Computed values

antimonene on In2Se3-oct; r2SCAN+rVV10 with HSE06 band edges (remark: unreliable, as it has next to no gap; this method failed a lab check: barrier for holes); Ev(In₂Se₃-oct) - Ev(antimonene): -1.43 eV
ScOBr/HfS₂ bilayer; r2SCAN+rVV10 with HSE06 band edges (remark: this method failed a lab check: barrier for holes); Ev(HfS₂) - Ev(ScOBr): 1.21 eV
MoₓW₁₋ₓTe₂ (x = 0.25)/HfSeS bilayer; r2SCAN+rVV10 with HSE06 band edges (remark: unreliable, as it has next to no gap; this method failed a lab check: barrier for holes); Ev(HfSeS) - Ev(Mo₀.₂₅W₀.₇₅Te₂): -1.23 eV
MoₓW₁₋ₓSe₂ (x = 0.5)/MoTe₂ bilayer; r2SCAN+rVV10 with HSE06 band edges (remark: this method failed a lab check: barrier for holes); Ev(MoTe₂) - Ev(Mo₀.₅W₀.₅Se₂): 0.331 eV
ZrS₂/PtTeSe bilayer; r2SCAN+rVV10 with HSE06 band edges (remark: this method failed a lab check: barrier for holes); Ev(PtTeSe) - Ev(ZrS₂): 1.27 eV
HfSe₂/WS₂ bilayer; r2SCAN+rVV10 with HSE06 band edges (remark: this method failed a lab check: barrier for holes); Ev(WS₂) - Ev(HfSe₂): 0.0179 eV
YOI on WSe2; r2SCAN+rVV10 with HSE06 band edges (remark: this method failed a lab check: barrier for holes); Ev(WSe₂) - Ev(YOI): 1.62 eV
PtSe₂/PtSSe bilayer; r2SCAN+rVV10 with HSE06 band edges (remark: this method failed a lab check: barrier for holes); Ev(PtSSe) - Ev(PtSe₂): -0.164 eV
PtSTe/MoₓW₁₋ₓS₂ (x = 0.5) bilayer; r2SCAN+rVV10 with HSE06 band edges (remark: this method failed a lab check: barrier for holes); Ev(Mo₀.₅W₀.₅S₂) - Ev(PtSTe): -1.01 eV
SnSe₂/Cu₂WS₄ bilayer; r2SCAN+rVV10 with HSE06 band edges (remark: this method failed a lab check: barrier for holes); Ev(Cu₂WS₄) - Ev(SnSe₂): 0.125 eV
SbI₃/Bi₂Te₃ bilayer; r2SCAN+rVV10 with HSE06 band edges (remark: this method failed a lab check: barrier for holes); Ev(Bi₂Te₃) - Ev(SbI₃): 0.821 eV
YOBr/GeSe bilayer; r2SCAN+rVV10 with HSE06 band edges (remark: this method failed a lab check: barrier for holes); Ev(GeSe) - Ev(YOBr): 3.08 eV
HgI₂/PtSe₂ bilayer; r2SCAN+rVV10 with HSE06 band edges (remark: this method failed a lab check: barrier for holes); Ev(PtSe₂) - Ev(HgI₂): 0.599 eV
SnSe₂/SnSb₂Te₄ bilayer; r2SCAN+rVV10 with HSE06 band edges (remark: unreliable, as it has next to no gap; this method failed a lab check: barrier for holes); Ev(SnSb₂Te₄) - Ev(SnSe₂): 1.32 eV
WS2 on Bi2Se3; r2SCAN+rVV10 with HSE06 band edges (remark: this method failed a lab check: barrier for holes); Ev(Bi₂Se₃) - Ev(WS₂): -0.433 eV
MgCl2 on HfSSe; r2SCAN+rVV10 with HSE06 band edges (remark: this method failed a lab check: barrier for holes); Ev(HfSSe) - Ev(MgCl₂): 2.98 eV
BN on SnSe; r2SCAN+rVV10 with HSE06 band edges (remark: this method failed a lab check: barrier for holes); Ev(SnSe) - Ev(BN): 2.10 eV
HfSe₃/PtS₂ bilayer; r2SCAN+rVV10 with HSE06 band edges (remark: this method failed a lab check: barrier for holes); Ev(PtS₂) - Ev(HfSe₃): -1.14 eV
SrFI/TiNBr bilayer; r2SCAN+rVV10 with HSE06 band edges (remark: this method failed a lab check: barrier for holes); Ev(TiNBr) - Ev(SrFI): 0.246 eV
BiITe/WSSe bilayer; r2SCAN+rVV10 with HSE06 band edges (remark: this method failed a lab check: barrier for holes); Ev(WSSe) - Ev(BiITe): 0.553 eV
MgCl₂/SnS bilayer; r2SCAN+rVV10 with HSE06 band edges (remark: this method failed a lab check: barrier for holes); Ev(SnS) - Ev(MgCl₂): 4.21 eV
In2Se3-oct/MoTe₂ bilayer; r2SCAN+rVV10 with HSE06 band edges (remark: unreliable, as it has next to no gap; this method failed a lab check: barrier for holes); Ev(MoTe₂) - Ev(In₂Se₃-oct): 1.29 eV
BiOCl/GaS bilayer; r2SCAN+rVV10 with HSE06 band edges (remark: this method failed a lab check: barrier for holes); Ev(GaS) - Ev(BiOCl): 1.37 eV
LaOI on WSe2; r2SCAN+rVV10 with HSE06 band edges (remark: this method failed a lab check: barrier for holes); Ev(WSe₂) - Ev(LaOI): 1.76 eV
ZrSeS/GaSe bilayer; r2SCAN+rVV10 with HSE06 band edges (remark: this method failed a lab check: barrier for holes); Ev(GaSe) - Ev(ZrSeS): -0.130 eV
MoS₂/ZrNBr bilayer; r2SCAN+rVV10 with HSE06 band edges (remark: this method failed a lab check: barrier for holes); Ev(ZrNBr) - Ev(MoS₂): -0.764 eV
WSeTe/MoₓW₁₋ₓS₂ (x = 0.75) bilayer; r2SCAN+rVV10 with HSE06 band edges (remark: this method failed a lab check: barrier for holes); Ev(Mo₀.₇₅W₀.₂₅S₂) - Ev(WSeTe): -1.43 eV
Bi₂Te₃/MgAl₂Se₄ bilayer; r2SCAN+rVV10 with HSE06 band edges (remark: this method failed a lab check: barrier for holes); Ev(MgAl₂Se₄) - Ev(Bi₂Te₃): 0.209 eV
CaFI/MoₓW₁₋ₓTe₂ (x = 0.25) bilayer; r2SCAN+rVV10 with HSE06 band edges (remark: this method failed a lab check: barrier for holes); Ev(Mo₀.₂₅W₀.₇₅Te₂) - Ev(CaFI): 2.27 eV
BN on PtSe2; r2SCAN+rVV10 with HSE06 band edges (remark: this method failed a lab check: barrier for holes); Ev(PtSe₂) - Ev(BN): 0.884 eV
MgAl2Se4 on BiOBr; r2SCAN+rVV10 with HSE06 band edges (remark: this method failed a lab check: barrier for holes); Ev(BiOBr) - Ev(MgAl₂Se₄): -2.61 eV
PdS₂/MoSeS bilayer; r2SCAN+rVV10 with HSE06 band edges (remark: this method failed a lab check: barrier for holes); Ev(MoSeS) - Ev(PdS₂): -0.0570 eV